First-principles data

Calculations on Pd substituting for Au (site 3 of 3) in NiAu3 [I4/mmm] (3.33% Pd) with DFT (LDA) (remark: doubtful) yield an electronic DOS in a window of about ±0.4 eV centered on the Fermi energy of 0.857 states/eV per atom. Calculations on Sb₃Se₄ [R-3m] with DFT-r2SCAN yield an electronic DOS in a window of about ±0.4 eV centered on the Fermi energy of 0.394 states/eV per atom. Calculations on P incorporated on the Te sublattice (next to 2 Cu and 2 Zr) in Cu₂ZrTe₃ [C2/m] (substitution level 1/12) with DFT-r2SCAN yield an electronic DOS in a window of about ±0.4 eV centered on the Fermi energy of 0.272 states/eV per atom. Calculations on a neutral Sn interstitial in Ca2MgPt4Sn3 [P-4m2] (30-atom cell) with HSE12s yield an electronic DOS in a window of about ±0.4 eV centered on the Fermi energy of 0.354 states/eV per atom. Calculations on In incorporated on the Cr sublattice in cubic Laves phase NbCr₂ (substitution level 1/16) with DFT-r2SCAN yield an electronic DOS in a window of about ±0.4 eV centered on the Fermi energy of 0.883 states/eV per atom. With DFT-PBEsol, we obtain for Cd substituting for Al in HfFePdAl [I-4m2] (1 in 8) an electronic DOS in a window of about ±0.4 eV centered on the Fermi energy of 0.597 states/eV per atom, a M_tot per cell of 0.000 μ_B and a maximum atom-resolved spin moment of 1.188 μ_B. Calculations on TiSnTaSe₆ [P3m1] with TASK yield an electronic DOS in a window of about ±0.4 eV centered on the Fermi energy of 0.289 states/eV per atom. With DFT-HSE06, we obtain for Ga substituting for Si (site 1 of 2) in CaLaAgSi3 [Fmmm] (1 in 12) an electronic DOS in a window of about ±0.4 eV centered on the Fermi energy of 0.299 states/eV per atom.